Compound  Symmetry  Method  Minimum direct energy gap less the fundamental gap with the dielectric-dependent hybrid DD-r²SCANH [eV]
Ca1 O3 Sn2  Pcca  DD-r2SCANH with spin-orbit coupling  0.37